Computed values

TiMnIrNi (space group Pmmm) by r2SCAN+rVV10 (remark: not the ground state) => volume per atom 13.3 Å3/atom
Nb<sub>10</sub>CoRh (space group C2/m), +1.5% (100) biaxial strain by PBEsol => volume per atom 16.7 Å3/atom